First-principles data

| formula | symmetry | system | experimental value | theory | result |
|---|---|---|---|---|---|
| cassiterite (tin dioxide) | - | biaxially strained by -0.75% in the (100) plane | SnO2 (P42/mnm): band gap = 3.6 eV (n-type) | WC | calculated E_g (direct) 1.076 eV |
| monoclinic Nb2Cu4TlKS8 | #6 | - | - | vdW-DF-C09 | calculated E_g (direct) 1.555 eV |
| rhombohedral ZnSe (zinc selenide) | #160 | at the lattice parameters of ZnS | unstrained ZnSe (F-43m): band gap = 2.6 eV (300 K) | r2SCAN meta-GGA | calculated E_g (direct) 2.601 eV |
| monoclinic ordered InP0.4As0.4Sb0.2 | #8 | under uniaxial strain of +1.6% in the [100] direction, other dimensions fixed | - | HISS+SOC | calculated E_g (direct) 0.659 eV; E(ε) − E(0) 2.687 meV atom⁻¹; applied uniaxial stress (σ > 0 for tension) 1.910 GPa |